Simulation summary

According to rev-vdW-DF2, SeO2 (P212121) (shear strain of +3.6% between the [100] and [001] directions) (remark: doubtful) has a mean electron effective mass of 0.86 electron masses.